Computed values

| formula | symmetry | system | method | remark | result |
|---|---|---|---|---|---|
| cubic perovskite lead metastannate | - | under 6 GPa pressure | DFT (LDA) | doubtful | hole mass (harmonic mean over directions) 1.375 m_e |
| Ga1 In1 P1 Sb1 | Pmm2 | biaxial ε∥ = -1.2%, (100) plane | DFT-PBE | - | energy relative to the unstrained cell 2.978 meV/atom; mean in-plane stress, positive in tension -1.374 GPa |
| La1 Lu1 Nb2 O8 | C2 | - | DFT (r2SCAN) | doubtful | mean electron effective mass 1.45 electron masses |
| Nb1 O8 Ta1 Ti2 | Pmmm | - | SCAN | - | density of states within about 0.4 eV of the Fermi level 0.432 states/eV per atom; spin polarisation near the Fermi level 54.84 %; largest spin moment on one atom 0.531 μB |